Within HSE06-D3(BJ)//r2SCAN+rVV10, the reaction Si-H* + Hf(MeCp)2Me(OMe) → Si-Hf(MeCp)2(OMe)* + CH4 (Hf(MeCp)2Me(OMe) = methoxo(methyl)bis(methylcyclopentadienyl)hafnium) on Si-H-terminated α-cristobalite SiO₂(101) (4.9 groups/nm²) (1.63 nm² supercell) (remark: not checked against measurements) is found to have a reaction energy from the separated reactants to the adsorbed products of -1.26 eV, a reaction energy from the separated reactants to the separated products of -1.07 eV and an energy cost of desorbing the volatile by-product of 0.19 eV.